First-principles data

We ran transition-state theory on rev-vdW-DF2//r²SCAN+rVV10 on MoF6 adsorbed on Cu (100), bare (1.01 nm² supercell, gas pressure 10 Pa) (remark: this method missed its lab check on desorption) and found that its log10 of the equilibrium fractional coverage of the molecular (non-dissociated) precursor state at 250 °C, ignoring its reactions is -1.0. We ran ωB97M-V//r²SCAN+rVV10 on the etch step *GaCl + Cl2(g) → *GaCl-Cl + Cl (on 1 N) (Cl2 splitting its Cl-Cl bond; once the site has reacted with 1 Cl2) on bare GaN(10-10) (0.99 nm² cell) (remark: not checked against measurements; a barrierless path may exist; a higher saddle may lie on the way; a lower path may exist; other bonds change too; the product is barely a minimum; the product isn't quite the equation's; the saddle covers only a later part of the step; the saddle covers only part of the step) and found that its energy barrier for the back reaction is 0.04 eV. We ran DFT-LDA on rutile-type TiO$_2$ with 4 Ce substituted for Ti per 8 formula units (one quasi-random cell, stress-free, space group P1, the ideal rutile cell's axes a ≤ b, single domain at 0 K and fixed strain) (remark: the same calculation in r2SCAN+rVV10 missed its lab check; the rutile cell is partly reconstructed; the cell is polar, so this may be a frozen ferroelectric's response; undoped rutile TiO2 comes out much too soft) and found that its c-axis relative permittivity between −1 and +1 MV/cm is 38.2, its field-induced polarization at 1 MV/cm along c (stiffer field polarity) is 3.27 μC/cm², its U$_{stored}$ (1 MV/cm, E ∥ c, stiffer polarity) is 1.63 J/cm³, its P(1 MV/cm) − P(0) along c in the softer sense is 3.32 μC/cm² and its electrostatic energy density stored under a field of 1 MV/cm applied in the softer sense of the c axis is 1.66 J/cm³. When interstitial O at a Σ17 61.9° (1 $\bar{5}$ 5)/($\bar{7}$ $\bar{1}$ 1) asymmetric GB in bcc Mo (site no. 51 of 60 in order of increasing energy from a machine-learning potential, 0.71 solutes per nm²) is calculated with r2SCAN meta-GGA (remark: not checked against measurements), the segregation energy, E$_{seg}$ = E(segregated) − E(most stable site in bulk Mo) is -0.82 eV.